Within r²SCAN, CaNiCuAl (space group R3m) is found to have an average volume per atom of 18.6 A^3/atom.
Within r²SCAN, CeIr₂B₂ (cerium iridium boride) (space group Fddd, No. 70) is found to have an interband ε_2 averaged over 800–2500 nm of 23.